compound; symmetry; functional; result
SrSc11Zr4N16; #139; r²SCAN; "D_calc 5.12 g/cm³; cohesive energy 6.58 eV/atom; D(EF) 0.119 per eV per atom"
Hf8Tl2Al2N5; P-3m1; r²SCAN; "D_calc 12.23 g/cm³; energy above the convex hull of competing phases 62 meV per atom; cohesive energy 6.28 eV/atom; D(EF) 0.25 per eV per atom"